| Crystal | Space group | System | Method | Remark | Result |
|---|---|---|---|---|---|
| cubic BN (boron nitride) | F-43m | pair made of a magnesium dopant on a boron site and a magnesium dopant on a boron site, charge 0, spin 1, about C2v symmetry, nucleus: N with 3 B at 1.51 to 1.53 Å and 1 Mg at 1.84 Å, 2.75 Å from the atom with the most spin, mean of 2 alike | PBEsol on HSE06 geometries | probably depends on the cell's size; a mean over unlike nuclei or directions | ¹⁴N isotropic hyperfine coupling constant 1.86 MHz; ¹⁴N dipolar HFCC A<sub>dip</sub> (A∥ = A<sub>iso</sub> + 2A_dip) 3.69 MHz; ¹⁴N NQCC -2.09 MHz; net spin within the atom's Voronoi cell 0.134 electrons |
| wurtzite AlN | P63mc | Y on Al's site next to Zr on Al's site, charge 0, spin 1/2, about Cs symmetry, nucleus: N with 2 Al at 1.82 Å, 1 Zr at 2.14 Å and 1 Y at 2.17 Å, 2.14 Å from the atom with the most spin | r2SCAN on HSE06 geometries | in a test radical the isotropic part was over 25% off the all-electron value | ¹⁴N isotropic hyperfine coupling constant 0.07 MHz; ¹⁴N dipolar HFCC A<sub>dip</sub> (A∥ = A<sub>iso</sub> + 2A_dip) 2.25 MHz |